DFT results

SiO2 on Si(001) under 1.5% biaxial tension, Si atom (bonded to 3 O at 1.64 to 1.65 Å and 1 Si at 2.42 Å; 1.5 Å from the defect's centre; 1.3 Å into the amorphous SiO2 from the interface) at an O vacancy (charge 0; 2.6 Å into the amorphous SiO2 from the interface) in a stack; PBEsol ΔSCF on HSE06 geometries (remark: atoms' shifts narrowly missed their lab check; one small model of the interface; the frozen core made Si's shifts 12% too large in test molecules; includes this model's interface dipole); Si 2p BE shift (zero at the mean line inside defect-free Si): 2.86 eV; initial-state Si 2p CLS vs. the mean line of the defect-free Si interior: 1.43 eV; final-state relaxation part of the Si 2p chemical shift vs. the average line inside defect-free silicon: 1.43 eV